{"compound": "amorphous In-Ga-O with In:Ga = 2:1", "system": "O atom (bonded to 4 In; 3.85 Å from the defect) at interstitial H (charge -1; as H on metal; nearest metals In at 1.8 Å, In at 2.0 Å, In at 2.1 Å, Ga at 3.2 Å and In at 3.5 Å)", "method": "r2SCAN", "remark": "such values missed their lab check; a learned potential made the glass; usually not the lowest form at this charge", "¹⁷O quadrupole coupling constant (C_Q) [MHz]": 2.42, "electric field gradient asymmetry parameter": 0.38}
{"compound": "amorphous Ga2O3", "system": "O atom (bonded to 3 Ga; 2.83 Å from the defect) at interstitial H (charge -1; as a hydroxyl; nearest metals Ga at 2.4 Å, Ga at 2.6 Å, Ga at 2.6 Å, Ga at 2.7 Å and Ga at 2.8 Å)", "method": "HSE06 on r2SCAN geometries", "remark": "such values missed their lab check; a learned potential made the glass; metals trap two of the electrons; includes a lasting rearrangement of the glass", "¹⁷O quadrupole coupling constant (C_Q) [MHz]": 6.35}
{"compound": "amorphous In-Ga-O with In:Ga = 1:2", "system": "O atom (bonded to 2 In and 1 Ga; 3.56 Å from the defect) at an O vacancy (charge +2; the missing O was bonded to 2 In and 1 Ga; nearest metals In at 2.1 Å, Ga at 2.2 Å, In at 2.5 Å, In at 2.9 Å and In at 3.1 Å)", "method": "LAK on r2SCAN geometries", "remark": "such values missed their lab check; a learned potential made the glass; includes a lasting rearrangement of the glass", "¹⁷O quadrupole coupling constant (C_Q) [MHz]": 5.19}
{"compound": "amorphous In-Ga-O with In:Ga = 1:1", "system": "O atom (bonded to 1 In and 2 Ga at 1.82 to 2.16 Å), quenched structure 5, no defects", "method": "r2SCAN", "remark": "such values missed their lab check; a learned potential made the glass", "¹⁷O quadrupole coupling constant (C_Q) [MHz]": 3.54, "electric field gradient asymmetry parameter": 0.79}
{"compound": "amorphous indium gallium zinc oxide with an atomic ratio of In:Ga:Zn = 2:1:1", "system": "O atom (bonded to 1 In, 1 Ga and 1 Zn at 1.83 to 2.10 Å), quenched structure 8, no defects", "method": "r2SCAN", "remark": "such values missed their lab check; a learned potential made the glass", "¹⁷O quadrupole coupling constant (C_Q) [MHz]": 5.41, "electric field gradient asymmetry parameter": 0.18}
{"compound": "InGaZnO4 (amorphous, quench rate = 3 K/ps)", "system": "O atom (bonded to 1 In, 2 Ga and 1 Zn; to 1 In, 1 Ga and 1 Zn without the defect; 3.62 Å from the defect) at an O vacancy holding one H (charge -1; as H on metal; the missing O was bonded to 1 In, 1 Ga and 2 Zn; nearest metals Zn at 1.3 Å, Ga at 1.9 Å, Zn at 1.9 Å, In at 2.6 Å and Ga at 3.2 Å)", "method": "HSE06 on r2SCAN geometries", "remark": "such values missed their lab check; a learned potential made the glass; it may ionize in a larger cell; metals trap two of the electrons, and in HSE06 such forms are almost never as stable as charge +1", "¹⁷O quadrupole coupling constant (C_Q) [MHz]": -2.73}
{"compound": "amorphous indium gallium zinc oxide with an atomic ratio of In:Ga:Zn = 1:1:2", "system": "O atom (of a hydroxyl; neighbours Zn at 1.90 Å (which has 4 O), Zn at 2.03 Å (4 O), Zn at 2.19 Å (4 O); H at 1.001 Å; 1.0 Å from the defect) at interstitial H (charge -1; as a hydroxyl; nearest metals Zn at 2.4 Å, Zn at 2.5 Å, Zn at 2.6 Å, Zn at 2.7 Å and In at 2.8 Å)", "method": "HSE06 on r2SCAN geometries", "remark": "such values missed their lab check; a learned potential made the glass; it may ionize in a larger cell; metals trap two of the electrons, and in HSE06 such forms are almost never as stable as charge +1; the sign means little, as η is near 1", "¹⁷O quadrupole coupling constant (C_Q) [MHz]": 4.57, "electric field gradient asymmetry parameter": 0.92}
{"compound": "amorphous indium gallium zinc oxide with an atomic ratio of In:Ga:Zn = 1:2:1", "system": "O atom (bonded to 2 Ga and 1 Zn; 3.49 Å from the defect) at interstitial H (charge -1; as a hydroxyl; nearest metals Zn at 2.3 Å, Zn at 2.4 Å, Ga at 2.6 Å, Zn at 2.8 Å and Ga at 3.1 Å)", "method": "r2SCAN", "remark": "such values missed their lab check; a learned potential made the glass; metals trap two of the electrons, and in HSE06 such forms are almost never as stable as charge +1", "¹⁷O quadrupole coupling constant (C_Q) [MHz]": 4.06, "electric field gradient asymmetry parameter": 0.89}